Calculated properties

Crystal, Symmetry, System, Method, Result
MgIn, "P4/mmm, no. 123", "(110) facet, 6.9 Å thick film", PBE, average nearest-neighbor distance ⟨d_NN⟩ 3.159 Å; slab thickness between the outermost nuclei 4.791 Å; shortest interatomic distance d_min 3.138 Å
MnP, "Pnma, no. 62", "(100) facet, 5.1 Å thick film", PBEsol, average nearest-neighbor distance ⟨d_NN⟩ 2.279 Å; slab thickness between the outermost nuclei 4.466 Å; shortest interatomic distance d_min 2.266 Å
LaIn3, Pm-3m, "(111) surface, 5.4 Å film", PBEsol, average nearest-neighbor distance ⟨d_NN⟩ 3.035 Å; slab thickness between the outermost nuclei 2.736 Å; shortest interatomic distance d_min 2.988 Å
antifluorite Mg2Ge, "Fm-3m, no. 225", "(111) facet, 14.7 Å thick film", PBEsol, average nearest-neighbor distance ⟨d_NN⟩ 2.729 Å; slab thickness between the outermost nuclei 12.52 Å; shortest interatomic distance d_min 2.684 Å
SbP, "Aem2, no. 39", "2D sheet, 3-layer stack", PBE+D3(BJ), average nearest-neighbor distance ⟨d_NN⟩ 2.462 Å; out-of-plane distance between the outermost atoms 13.05 Å; average spacing between adjacent layers 5.282 Å
Sb2Te3, "R-3m, no. 166", "2D sheet, 3-layer stack", PBE+D3(BJ), average nearest-neighbor distance ⟨d_NN⟩ 3.031 Å; out-of-plane distance between the outermost atoms 27.37 Å; average spacing between adjacent layers 9.998 Å
pyrite-type OsS2, -, "(001) facet, 5.7 Å thick film", PBE, average nearest-neighbor distance ⟨d_NN⟩ 2.284 Å; slab thickness between the outermost nuclei 4.120 Å; shortest interatomic distance d_min 2.268 Å
CoF2, "P42/mnm, no. 136", "(100) facet, 11.5 Å thick film", PBEsol, average nearest-neighbor distance ⟨d_NN⟩ 1.964 Å; slab thickness between the outermost nuclei 11.25 Å; shortest interatomic distance d_min 1.939 Å
Ca2Y2CAs2, P-6m2, "(11-20) surface, 10.4 Å film", PBEsol, average nearest-neighbor distance ⟨d_NN⟩ 2.588 Å; slab thickness between the outermost nuclei 8.729 Å; shortest interatomic distance d_min 2.236 Å
CdZnSe2, P3m1, "(11-20) surface, 8.2 Å film", r2SCAN, average nearest-neighbor distance ⟨d_NN⟩ 2.460 Å; slab thickness between the outermost nuclei 6.911 Å; shortest interatomic distance d_min 2.377 Å
PbSnSTe, "R3m, no. 160", "(11-20) facet, 4.4 Å thick film", PBE, average nearest-neighbor distance ⟨d_NN⟩ 2.760 Å; slab thickness between the outermost nuclei 2.229 Å; shortest interatomic distance d_min 2.644 Å
TaNbSe8, P422, "(110) surface, 16.7 Å film", PBEsol, average nearest-neighbor distance ⟨d_NN⟩ 2.503 Å; slab thickness between the outermost nuclei 16.26 Å; shortest interatomic distance d_min 2.345 Å